Calculated properties

| Compound | Symmetry | System | Method | Remark | Result |
|---|---|---|---|---|---|
| SrRh₂Ga₂ | No. 129 | - | optB88-vdW | - | average DOS within approximately ±0.2 eV of the Fermi level 0.424 states/eV per atom |
| Ti₆Sn₂O | No. 225 | (111) slab, film 9.5 angstroms in thickness | r2SCAN+D3(BJ) | - | average DOS within approximately ±0.2 eV of the Fermi level 1.270 states/eV per atom |
| ScZrZn2 | Fm-3m | - | OFR2 | - | average DOS within approximately ±0.2 eV of the Fermi level 0.884 states/eV per atom; mean Fermi speed 2.558 10⁵ m/s |
| Nb5IrRh4 | P4/mmm | (110) surface, 6.0 Å film | GAM | - | average DOS within approximately ±0.2 eV of the Fermi level 1.076 states/eV per atom |
| CoRe₂O₈ | No. 164 | nanosheet, layer count 2 | r2SCAN+rVV10 | - | average DOS within approximately ±0.2 eV of the Fermi level 0.262 states/eV per atom; spin polarisation in the vicinity of the Fermi level -100 %; maximum local spin moment 2.706 μ_B |
| SrPd₂Ge₂ | No. 139 | - | optB88-vdW | - | average DOS within approximately ±0.2 eV of the Fermi level 0.554 states/eV per atom |
| Y₅Au₄Al | No. 123 | (110) slab, film 7.5 angstroms in thickness | HSE | doubtful | average DOS within approximately ±0.2 eV of the Fermi level 0.600 states/eV per atom |
| Mg₃Pd | No. 194 | (112̄0) slab, film 4.6 angstroms in thickness | r²SCAN | doubtful | average DOS within approximately ±0.2 eV of the Fermi level 0.400 states/eV per atom |
| Ba₂La₄Sb₃O₂ | No. 139 | (101) slab, film 9.7 angstroms in thickness | HSE | - | average DOS within approximately ±0.2 eV of the Fermi level 0.520 states/eV per atom |
| TiV2Mn | Immm | (100) surface, 8.8 Å film | GGA-PBEsol | - | average DOS within approximately ±0.2 eV of the Fermi level 1.064 states/eV per atom; spin polarisation in the vicinity of the Fermi level 20.32 %; maximum local spin moment 2.850 μ_B |
| SrScHfPt₂ | No. 119 | (100) slab, film 6.8 angstroms in thickness | mBEEF | - | average DOS within approximately ±0.2 eV of the Fermi level 0.907 states/eV per atom |
| Ni2AuSn2 | P3m1 | - | GGA-PBEsol | - | average DOS within approximately ±0.2 eV of the Fermi level 0.404 states/eV per atom; Hill shear modulus 42.69 GPa; modulus of elasticity (Hill average) 115.8 GPa; C11 192.4 GPa; C12 120.3 GPa; C13 87.64 GPa |